Computed values

hybrid DFT (HSE06) predicts that stannite-type Cu2ZnSiTe4 (+1.5% (110) biaxial strain) has a computed minimum direct energy gap of 1.028 eV. Measurements on unstrained Cu2ZnSiTe4 (tetragonal, I-42m) find a band gap of 1.47 eV.
DFT (r2SCAN) predicts that Rh4CuZnGa2 [P4/mmm] (P4/mmm order with 33% unlike pairs) has an electronic DOS in a window of about ±0.4 eV centered on the Fermi energy of 0.603 states/eV per atom and an E − E(P4/mmm order, 100% unlike pairs) of 25.93 meV atom⁻¹.
r2SCANh gives triclinic ZnIn3AsTe4 [P1] a computed band gap of 1.5 eV.
DFT-LDA gives Pb2Sb2Te3S2 [Cm] (remark: doubtful: it includes the strain energy of another functional's geometry) a ΔEf of -0.2 eV atom⁻¹.
DFT (PBEsol) gives rhombohedral MgSc2ZrO6 [R3] (remark: doubtful: two programs disagree under PBEsol) an effective mass of electrons of 2.06 m_0.
DFT (r2SCAN) predicts that tetragonal W3In [P4/mmm] has an electronic DOS in a window of about ±0.2 eV centered on the Fermi energy of 0.502 states/eV per atom, an arithmetic mean of the Voigt and Reuss shear moduli of 90.84 GPa, a Young's modulus (Voigt–Reuss–Hill average) of 237.3 GPa, a C11 of 286.4 GPa, a C12 of 198.7 GPa and a C13 of 154.4 GPa.
DFT (r2SCAN) predicts that trigonal Rb2MoF6 [P-3m1] (lattice fixed to that of Cs2MoF6) has a mean distance to the closest neighbouring atom of 2.230 Å and a Rb-site bond length averaged over the 12 nearest neighbours of 3.173 Å.
DFT (PBEsol) gives tetragonal InAlPSb [P-4m2] (lattice fixed to that of InGaPSb) an incompressibility of 61 GPa.
DFT-LDA gives tetragonal Mn2GeSe4 [I-42m] (ε_[001] = -2.4%, uniaxial) an effective mass of electrons of 0.86 m_0.
DFT (r2SCAN) gives AsBi3Se2Te4 [Imm2] an electronic DOS in a window of about ±0.2 eV centered on the Fermi energy of 0.536 states/eV per atom.
PET-MAD-S 1.6 (machine-learned potential) predicts that monoclinic Pd2AlPb [P2_1/c] (remark: without LO-TO splitting) has a highest Γ-point phonon frequency of 337 1/cm.
r2SCAN-L predicts that trigonal Mg2Hg4SSe5 [P3m1] (-3% (0001) biaxial strain) has a strain energy of 11.49 meV atom⁻¹ and an average of the two in-plane principal stresses (tension taken as positive) of -2.175 GPa.
r2SCAN+D3(BJ) predicts that monoclinic C15H7Cl2N4O2 [P2_1/c] (external pressure of 0.5 GPa) has a frequency of the lowest Γ-point optical mode (negative values denote imaginary frequencies) of 25.94 1/cm.
DFT (r2SCAN) predicts that hexagonal Ag3C [P6_322] has a ΔEf of 1.0 eV atom⁻¹.
vdW-DF-cx gives rhombohedral AgNi2IO6 [R3] (+2% (0001) biaxial strain) (remark: not the ground state) a largest on-site spin moment of 1.580 μB.
DFT (r2SCAN) gives orthorhombic Fe5PtPdNi [Amm2] (+1% (001) biaxial strain) an electronic DOS in a window of about ±0.2 eV centered on the Fermi energy of 0.647 states/eV per atom, a spin polarization near EF of -60.32 % and a largest on-site spin moment of 3.010 μB.
DFT (r2SCAN) predicts that trigonal ordered Ta0.5Nb0.5S2 [P-3m1] (+1% (0001) biaxial strain) has an electronic DOS in a window of about ±0.4 eV centered on the Fermi energy of 0.665 states/eV per atom.
optB86b-vdW gives cubic MnRuZnGa [F-43m] (moments aligned ↑↑↓↓) a net spin moment of 0.0 μB/atom.
PET-OMat-S (machine-learned potential) predicts that tetragonal HfTiRu3 [P4mm] has a ΔEf of -0.2 eV atom⁻¹.
DFT (r2SCAN) predicts that 36H-silicon carbide [P3m1] (ε_[0001] = +3%, uniaxial) has an effective mass of electrons of 0.55 m_0. Experimentally, unstrained SiC (α, P63mc) has an electron mass of 0.62 m_e (weighted average over directions).
PET-OMat-S (machine-learned potential) gives tetragonal MoRu4Ge3 [I4/mmm] a C44 of 53.13 GPa, a ν (Hill average) of 0.398, a polycrystalline longitudinal sound velocity of 5.120 km/s, a speed of sound (shear waves, polycrystal) of 2.110 km/s and a θD^el of 292.9 K.
DFT (r2SCAN) predicts that tetragonal HfTiNbSn [P4mm] (+1.6% (001) biaxial strain) has an electronic DOS in a window of about ±0.2 eV centered on the Fermi energy of 0.655 states/eV per atom, an average Fermi velocity of 3.780 10⁵ m/s, a strain energy of 6.144 meV atom⁻¹ and an average of the two in-plane principal stresses (tension taken as positive) of 3.106 GPa.
DFT (PBEsol) gives cubic iron [Fm-3m] a cell length a of 3.408 Å, a crystal density of 9.375 g/cm³, a mean distance to the closest neighbouring atom of 2.410 Å, a minimum distance from Fe to its nearest neighbors of 2.410 Å and a maximum first-shell bond length around iron of 2.410 Å. As measured, it has a = 3.59 Å (γ, fcc). As measured, Fe (bc cubic, Im-3m) has a density of 7.86 g/cm³ (293 K).
hybrid DFT (HSE06) predicts that NaZnP [P-6m2] has a crystal density of 3.135 g/cm³, a mean distance to the closest neighbouring atom of 2.626 Å, a cell length a of 4.016 Å, a c of 4.525 Å and a Na-site bond length averaged over the 12 nearest neighbours of 3.240 Å.